crystal & symmetry & case & functional & remark & result \\
\hline
CrRh$_{5}$ & Cmmm & - & DFT (r2SCAN) & - & shear modulus G 152 GPa; Young's modulus E 376 GPa \\
NbCoAs & Pnma & - & DFT (r2SCAN) & - & atomic volume 13.9 Å³ per atom \\
MgCoGa & Cmcm & double counting: fixed, bands: pbesol, kelvin: 600 & PBEsol+DMFT at 600 K with a fixed double counting, paramagnetic & - & paramagnetic DMFT band gap 0.0 eV; m*/m$_{DFT}$ from DMFT 1.96; DMFT-calculated electronic heat capacity coefficient per f.u. 21.8 mJ/(mol K²); DMFT long-time local moment along one axis in the paramagnetic state, maximum over sites 0.55 μ_B; maximum root-mean-square z component of the instantaneous local moment in DMFT 1.45 μ_B \\
La$_{2}$TiN$_{3}$ & C2/c & - & DFT (r2SCAN) & - & shear modulus G 59 GPa; Young's modulus E 154 GPa \\
CaMn$_{2}$Ge$_{2}$ & I4/mmm & - & DFT (r2SCAN) & - & shear modulus G 48 GPa; Young's modulus E 116 GPa \\
Tb$_{4}$Mg$_{3}$Co$_{2}$ & P2/m & - & DFT (r2SCAN) & - & atomic volume 24.1 Å³ per atom \\
Ba3Ti2O7 & Fmm2 & - & r2SCAN, harmonic & - & minimum optical phonon frequency at q = 0 (r2SCAN, imaginary given as negative) 79 1/cm; highest zone-centre mode frequency from r²SCAN, neglecting LO–TO splitting 616 1/cm; min. cell-doubling phonon freq. (r2SCAN, imaginary as negative) 36 1/cm; r²SCAN minimum phonon frequency (negative if imaginary, otherwise set to 0) 0 1/cm; ω$_{max}$ (r2SCAN) 755 1/cm; centre of gravity of the r²SCAN vibrational density of states 295 1/cm \\
GeV$_{3}$O$_{9}$ & P4/ncc & - & r2SCAN+U & - & atomic volume 14.0 Å³ per atom \\
Mn$_{5}$Ga$_{2}$Si & I4/mmm & - & DFT (r2SCAN) & - & calculated density 7.14 g/cc; decomposition energy (negative if stable) 47 meV per atom; cohesive energy E$_{c}$ 3.52 eV atom⁻¹; DOS at E$_{F}$ 0.45 per eV per atom \\
Zr4CN3 & R-3m & (01-18) surface & DFT (r2SCAN) & - & specific surface energy 1.62 J/m^2 \\
ScCo$_{4}$Ge$_{6}$ (100) surface & I-42m & nonmagnetic calculation & DFT (r2SCAN) & - & specific surface energy 1.28 J/m^2 \\
BaCrF$_{7}$ & P2$_{1}$/c & - & r2SCAN+U & the magnetic order is undecided & net magnetization 0.22 Bohr magnetons per atom \\
MnVO$_{4}$ & Cmcm & - & r2SCAN+U & - & calculated density 3.99 g/cc; decomposition energy (negative if stable) 29 meV per atom \\
Nb$_{3}$Co$_{3}$C (111) surface & Fd-3m & - & DFT (r2SCAN) & - & specific surface energy 2.40 J/m^2 \\
half-Heusler MgPtSb & F-43m & (100) surface & DFT (r2SCAN) & - & specific surface energy 1.13 J/m^2 \\
Ba3Bi2O8 & R-3m & - & DFT (r2SCAN) & - & formation enthalpy -1.92 eV atom⁻¹ \\